r2SCAN predicts that Co1 Ir1 Ni5 Pd1 Si8 (Pm) has an avg. distance from Pd to its 10 NNs of 2.589 Å and an avg. distance from Ir to its 10 NNs of 2.567 Å.